Calculated properties

rhombohedral In4 N5 Y1 [R-3m, No. 166]; PBEsol; effective mass of electrons 0.10 mₑ
orthorhombic In1 N2 Sc1 [Pmm2, No. 25], ε_biax = +0.75% in the (001) plane; PBEsol; effective mass of electrons 0.23 mₑ
rhombohedral C7 Si6 Sn1 [R3m, No. 160], at p = 4 GPa; PBEsol; effective mass of electrons 0.42 mₑ
monoclinic Ge1 Hf1 N4 Pb2 [Cm, No. 8], [100] axis strained uniaxially by +3%; GLLB-SC; effective mass of electrons 0.59 mₑ
orthorhombic Al1 Ga1 P2 [Pmc21, No. 26]; r2SCAN; effective mass of electrons 0.31 mₑ
monoclinic Hf3 N8 Si3 [Pm, No. 6]; PBEsol (remark: doubtful); effective mass of electrons 0.54 mₑ
monoclinic Mg1 O2 Zn1 [Pm, No. 6], ε_biax = -0.75% in the (001) plane; PBE; effective mass of electrons 0.27 mₑ
monoclinic Mg1 Pb4 S3 Se2 [Cm, No. 8], sheared by +1.5% between the [001] and [010] axes; r2SCAN; effective mass of electrons 0.23 mₑ
Cs2CdSeSO6 [R3m], at 3 GPa; LAK; effective mass of electrons 0.68 mₑ
rhombohedral Al2 Ba1 O6 Zr1 [R32, No. 155]; PW91; effective mass of electrons 0.87 mₑ
orthorhombic Al5 As3 P2 [Imm2, No. 44], in the Ga5P2As3 lattice; r2SCAN (remark: doubtful); effective mass of electrons 0.32 mₑ
monoclinic Al1 Ga1 O3 [Cm, No. 8], ε_biax = +1% in the (100) plane; PBEsol; effective mass of electrons 0.31 mₑ
theta-Al2O3 [C2/m]; PBEsol; effective mass of electrons 0.37 mₑ
LaPbAlTiO6 [P42/mmc], -3% biaxial strain in the (001) plane; mBJ (remark: doubtful: the result may have an error that comes from the set-up or the analysis); effective mass of electrons 2.32 mₑ
InBN2 [P3m1]; LDA; effective mass of electrons 0.16 mₑ
tetragonal Ge1 Hf5 N8 [I-4, No. 82]; PBE; effective mass of electrons 0.68 mₑ
In2Al3P3As2 [R3m], +2.4% biaxial strain in the (0001) plane, other dimensions held; RPBE; effective mass of electrons 0.08 mₑ
WMoS3Se [Cm], -1% biaxial strain in the (100) plane; GFN1-xTB (tight binding) (remark: doubtful); effective mass of electrons 1.03 mₑ
Mg2SiSe6S, sheet; PBE; effective mass of electrons 0.33 mₑ
cubic CaTiO3 (calcium titanate) [Pm-3m, No. 221], in the CaSnO3 lattice; WC; effective mass of electrons 0.61 mₑ
tetragonal Ba2 O6 Sn1 Zr1 [P4/mmm, No. 123]; LAK; effective mass of electrons 0.40 mₑ
tetragonal Ba2 O6 Ti1 Zr1 [P4/mmm, No. 123], at p = 4 GPa; PBE; effective mass of electrons 0.63 mₑ
monoclinic O8 Si1 Ti3 [C2/m, No. 12], in the Sn3SiO8 lattice; PBEsol (remark: doubtful); effective mass of electrons 1.08 mₑ
monoclinic H2 Na2 O1 S1 [Pm, No. 6]; PBE; effective mass of electrons 0.40 mₑ